Calculated properties

Compound & Case & Method & Remark & Result \\
\hline
fully OH-capped 4H-SiC(0001) surface, one OH per topmost Si & ordered monolayer of the aminosilane C16H34F3NSi (O-H* + R-SiMe2(NMe2) → O-SiMe2R* + HNMe2, R = 12,12,12-trifluorododecyl) & r²SCAN+rVV10 on rev-vdW-DF2 geometries & not checked against measurements; on the hexagonally stacked one of this polytype's two terraces; a small difference, which magnifies errors; at one density or more, the reference surface relaxed to a lower form & reaction energy per added molecule (on going from 2.04 to 2.44 per nm², negative if favourable) -1.1 eV; reaction energy per added molecule (on going from 2.44 to 3.05 per nm², negative if favourable) -0.6 eV \\
beta-Si₃N₄ & Pd_Si center, charge -1, spin 3/2, about Cs symmetry, nucleus: Pd with 4 N at 1.95 to 2.03 Å, part of the defect and with the most spin & HSE06 & the ground state is unsure & net spin on the atom (in its Voronoi cell) 1.551 electrons; net s spin on the atom (in its PAW sphere) -0.002 electrons; net p spin on the atom (in its PAW sphere) 0.058 electrons; net d spin on the atom (in its PAW sphere) 1.378 electrons; net f spin on the atom (in its PAW sphere) 0.002 electrons \\